Computed values

At the transition-state theory on optB88-vdW//r²SCAN+rVV10 level, the reaction HfCl4 → HfCl3* + Cl* at a full inhibitor layer of pinacolborane (bound by HBpin + H* → BC6H12O2* + H2; 3.3 per nm²), less one molecule per cell, on a-HfO2 with a surface OH coverage of 6.7 per nm² (1.19 nm² slab cell, gas phase at 10 Pa) (remark: not checked against measurements; from a constrained structure, not a true saddle; one patch of a glass that a learned potential made; the top may be a constrained point on the way into the layer; with estimated vibrations) shows a decadic logarithm of the rate coefficient in s⁻¹ for reaction out of the adsorbed state at 250 °C of 11.5.
According to r²SCAN+rVV10, the reaction AlHMe2 → C2H6Al* + H* (by C-H scission, on the surface's metal atoms; AlHMe2 = hydridodimethylaluminium) at a full inhibitor layer of butanethiol (bound by BuSH → C4H9S* + ½ H2; 5.6 per nm²) on clean TiN(100) surface (1.78 nm² of surface per supercell) (remark: not checked against measurements; an unconfirmed saddle; its electronic state is in doubt; other bonds change too; the inhibitors move aside, over an unknown barrier; the reference layer relaxed to a lower form) has a ΔE‡ (from the adsorbed state) of 2.04 eV.
At the transition-state theory on optB88-vdW//r²SCAN+rVV10 level, the reaction O-H* + Ru(EtCp)2 → O-Ru(EtCp)* + EtCpH (Ru(EtCp)2 = bis(ethylcyclopentadienyl)ruthenium) at a full inhibitor layer of dichlorodimethylsilane (bound by SiMe2Cl2 + H* → SiC2H6Cl* + HCl; 2.8 per nm²) on a-SiO2 with a surface OH coverage of 4.1 per nm² (1.45 nm² slab cell, gas phase at 10 Pa) (remark: not checked against measurements; one patch of a glass that a learned potential made; the slab has a lower form; with estimated vibrations) shows a lg(r_net / s⁻¹) per site, competing pathways excluded, T = 150 °C of -19.8.
According to transition-state theory on optB88-vdW//r²SCAN+rVV10, HfCl4 adsorbed on a full inhibitor layer of 1,3-diisopropylimidazol-2-ylidene (bound by IiPr → IiPr*; 1.3 per nm²) on clean (111) facet of Cu (1.48 nm² slab cell, gas phase at 10 Pa) (remark: not checked against measurements; it binds more strongly between the inhibitors; rates may be too high at low temperature; with estimated vibrations) has a log10 θeq of the intact molecule at 250 °C, neglecting reactions of -6.9.
According to transition-state theory on rev-vdW-DF2//r²SCAN+rVV10, the reaction W-[C4H11Si]* + HfCl4 → W-HfCl3* + [C4H11Si]Cl at a full inhibitor layer of butylsilane (bound by SiH3(nBu) → SiC4H11* + ½ H2; 4.7 per nm²) on bare W(110) (1.48 nm² cell, gas at 10 Pa) (remark: not checked against measurements; from a constrained structure, not a true saddle; with estimated vibrations) has a decadic logarithm of the rate coefficient in s⁻¹ for reaction out of the adsorbed state at 250 °C of -17.2.
At the optB88-vdW//r²SCAN+rVV10 level, the reaction Hf(NMe2)4 → C8H23HfN4* + H* (by C-H scission, on the surface's metal atoms; Hf(NMe2)4 = tetrakis(dimethylamido)hafnium) at a full inhibitor layer of aniline (bound by aniline → C6H6N* + ½ H2; 4.0 per nm²) on (0001) face of ruthenium with atomic oxygen adsorbed in one of every four hcp hollows (2×2 periodicity) (1.76 nm² of surface per supercell) (remark: not checked against measurements) shows a TS energy relative to separated reactants of 0.71 eV, a ΔE‡ (from the adsorbed state) of 1.59 eV and a shift of the transition-state energy by the inhibitor, inhibited less uninhibited surface, each at its best site of 2.77 eV.
According to transition-state theory on rev-vdW-DF2//r²SCAN+rVV10, the reaction [C4H10O3P]* + Ru(tmm)(CO)3 → [C4H10O3P]Ru(tmm)(CO)2* + CO (Ru(tmm)(CO)3 = tricarbonyl(trimethylenemethane)ruthenium) at a full inhibitor layer of butylphosphonic acid (bound by BuPO3H2 → PC4H10O3* + ½ H2; 5.4 per nm²) on clean (0001) facet of Co (1.47 nm² slab cell, gas phase at 10 Pa) (remark: not checked against measurements; a structure isn't fully relaxed; from a constrained structure, not a true saddle; the final products' energy is unknown; with estimated vibrations) has a lg(r_net / s⁻¹) per site, competing pathways excluded, T = 150 °C of -80.7, a lg(r_net / s⁻¹) per site, competing pathways excluded, T = 250 °C of -65.5 and a lg(r_net / s⁻¹) per site, competing pathways excluded, T = 350 °C of -55.2.
According to transition-state theory on rev-vdW-DF2//r²SCAN+rVV10, (tert-butylimido)tris(dimethylamido)tantalum adsorbed on a full inhibitor layer of aniline (bound by aniline → C6H6N* + ½ H2; 2.6 per nm²) on bare Mo(110) (1.54 nm² cell, gas at 10 Pa) (remark: not checked against measurements; with estimated vibrations) has a log10 θeq of the intact molecule at 250 °C, neglecting reactions of -9.0.